Calculated properties

We ran TM on the I_Se defect (3-fold site) in monoclinic As2SSe2 (C2/m, monoclinic) (1 in 12) and found that its net spin moment of the cell is 1 μB and its largest spin moment on one atom is 0.137 μB.
We ran PBEsol on a slab cut parallel to the (001) plane of Y6Ru5Ag (about 7 Å thick ({110} on the underlying cubic axes)) and found that its work function is 3.83 eV.
When a (0 0 1)-oriented surface of orthorhombic CuSn2 (Pnma, orthorhombic) (11.7 Å film) is calculated with r2SCAN, the computed band gap is 0.00 eV.
We ran SevenNet-0 (machine-learned potential) on RuRh2NiAl4 (P4mm) and found that its volume is 13.2 Å³ per atom.
When a slab cut parallel to the (101) plane of YNi2Cu4 (about 8 Å thick (on the ordered crystal's own axes), with Au for the outermost Cu) is calculated with r2SCAN, the density of states within about 0.2 eV of the Fermi level is 0.601 states/eV per atom.
When a (11-20)-oriented surface of rhombohedral Na2Li2CaBi2 (R-3m, rhombohedral) (12.3 Å film) is calculated with r2SCAN+D3(BJ)-ATM, the electron affinity is 2.91 eV.
When monoclinic Pb4SSeTe2 (Cm, monoclinic) is calculated with PBEsol, the computed band gap is 0.43 eV.
When the (010) surface of Au3Sb2 (Ibam) (17.0 Å film) is calculated with LDA (remark: doubtful: it includes the strain energy of another functional's geometry), the surface energy is 0.72 J/m².